{"formula": "InAuCu3", "sg": "Imma, No. 74", "xc": "r²SCAN", "average Bader volume of Cu [Å³]": 12.5, "average Bader volume of Au [Å³]": 19.6, "average Bader volume of In [Å³]": 16.1}
{"formula": "CuIr3La2As4", "sg": "P-4m2, No. 115", "xc": "r²SCAN", "average Bader volume of La [Å³]": 20.6, "average Bader volume of Ir [Å³]": 21.0, "average Bader volume of Cu [Å³]": 13.6, "average Bader volume of As [Å³]": 17.5}
{"formula": "Tl2Ni3PtS6", "sg": "P-3m1", "xc": "r²SCAN", "average Bader volume of Tl [Å³]": 28.5, "average Bader volume of Ni [Å³]": 11.3, "average Bader volume of Pt [Å³]": 16.6, "average Bader volume of S [Å³]": 22.8}
{"formula": "Pt5As", "sg": "C2/m, No. 12", "xc": "r²SCAN", "average Bader volume of Pt [Å³]": 16.2, "average Bader volume of As [Å³]": 12.1}
{"formula": "TiGaI4", "sg": "C2/m, No. 12", "xc": "r2SCAN+U+rVV10", "average Bader volume of Ga [Å³]": 21.9, "average Bader volume of Ti [Å³]": 12.1, "average Bader volume of I [Å³]": 45.0}
{"formula": "Mn2Th2Ge2C", "sg": "C2/m, No. 12", "xc": "r²SCAN", "average Bader volume of Th [Å³]": 22.5, "average Bader volume of Mn [Å³]": 13.1, "average Bader volume of Ge [Å³]": 23.7, "average Bader volume of C [Å³]": 14.2}
{"formula": "U2OsC2", "sg": "I4/mmm", "xc": "r²SCAN", "average Bader volume of U [Å³]": 16.8, "average Bader volume of Os [Å³]": 19.7, "average Bader volume of C [Å³]": 11.0}
{"formula": "AuIr3Y2Ge4", "sg": "P-4m2, No. 115", "xc": "r²SCAN", "average Bader volume of Y [Å³]": 15.4, "average Bader volume of Ir [Å³]": 23.2, "average Bader volume of Au [Å³]": 21.3, "average Bader volume of Ge [Å³]": 15.1}
{"formula": "In2Cu2RhNiZr2", "sg": "P-4m2, No. 115", "xc": "r²SCAN", "average Bader volume of Zr [Å³]": 13.9, "average Bader volume of Ni [Å³]": 16.3, "average Bader volume of Rh [Å³]": 20.5, "average Bader volume of Cu [Å³]": 14.9, "average Bader volume of In [Å³]": 18.0}
{"formula": "CrVP4O14", "sg": "P1, No. 1", "xc": "r2SCAN+U", "average Bader volume of Cr [Å³]": 7.6, "average Bader volume of V [Å³]": 6.1, "average Bader volume of P [Å³]": 2.8, "average Bader volume of O [Å³]": 15.6}
{"formula": "Fe3Ba4O10", "sg": "Cmce, No. 64", "xc": "r2SCAN+U", "average Bader volume of Ba [Å³]": 22.7, "average Bader volume of Fe [Å³]": 6.8, "average Bader volume of O [Å³]": 13.1}
{"formula": "BiSn3Pt4Ba2", "sg": "P-4m2, No. 115", "xc": "r²SCAN", "average Bader volume of Ba [Å³]": 25.7, "average Bader volume of Pt [Å³]": 27.0, "average Bader volume of Sn [Å³]": 21.5, "average Bader volume of Bi [Å³]": 24.9}
{"formula": "HfIr2Si2", "sg": "I4/mmm", "xc": "r²SCAN", "average Bader volume of Hf [Å³]": 13.9, "average Bader volume of Ir [Å³]": 20.4, "average Bader volume of Si [Å³]": 10.9}
{"formula": "In2BiTe", "sg": "R-3m", "xc": "r2SCAN+rVV10", "average Bader volume of In [Å³]": 23.8, "average Bader volume of Bi [Å³]": 34.8, "average Bader volume of Te [Å³]": 36.7}
{"formula": "Al5CuTi6", "sg": "Cmmm, No. 65", "xc": "r²SCAN", "average Bader volume of Ti [Å³]": 12.7, "average Bader volume of Cu [Å³]": 19.5, "average Bader volume of Al [Å³]": 19.1}
{"formula": "AlCuCoTa", "sg": "F-43m, No. 216", "xc": "r²SCAN", "average Bader volume of Ta [Å³]": 14.3, "average Bader volume of Co [Å³]": 17.0, "average Bader volume of Cu [Å³]": 14.5, "average Bader volume of Al [Å³]": 7.3}